{"compound": "LaMn2Au4", "space_group": "I4/mmm", "method": "r²SCAN", "formation energy from the elements [eV/atom]": -0.6}
{"compound": "KB3O5", "space_group": "C2", "method": "HSE", "formation energy from the elements [eV/atom]": -2.5, "experiment": "K2B6O10 (phase not stated): formation enthalpy = -1107.4 kcal/mol (polycrystal, 298 K, solution calorimetry)"}